Computed values

Within r2SCAN meta-GGA, Na2ZnPbSn4 (P1) (temperature: 300) is found to have a lattice thermal conductivity along c at 300 K by the Boltzmann equation in r2SCAN of 0.71 W/(m K).
Within r2SCAN meta-GGA, tetragonal ZnCN$_2$ (#122) is found to have a change of the mean refractive index with pressure of 7.76 10⁻³ per GPa, a largest stress-optic coefficient of 16.52 per TPa, a largest acousto-optic figure of merit for longitudinal sound of 3.07 10⁻¹⁵ s³/kg and a largest Brillouin figure n⁷p²/ρv of 158.7 10⁻⁹ m² s/kg.
rhombohedral ScTa$_3$S$_6$ (#155) (temperature: 300, mass of: Ta, mass: 92.9) was studied in Boltzmann equation in r²SCAN, with Ta's mass set to 92.9, where its share of the lattice thermal conductivity that is tunnelling between modes at 300 K by the Boltzmann equation in r2SCAN, with one element's mass changed equals 0.44 %, its share of the heat-carrying phonons' scattering that is by four-phonon collisions at 300 K by the Boltzmann equation in r2SCAN, with one element's mass changed equals 2.3 %, its free path beyond which half of the heat is carried at 300 K by the Boltzmann equation in r2SCAN, with one element's mass changed equals 100.3 nm, its lattice thermal conductivity along a at 300 K by the Boltzmann equation in r2SCAN, with one element's mass changed equals 29.61 W/(m K), its lattice thermal conductivity along b at 300 K by the Boltzmann equation in r2SCAN, with one element's mass changed equals 29.61 W/(m K) and its lattice thermal conductivity along c at 300 K by the Boltzmann equation in r2SCAN, with one element's mass changed equals 10.78 W/(m K).
spinel GeSi$_2$N$_4$ was studied in DFT (PBEsol), where its bulk modulus equals 280 GPa.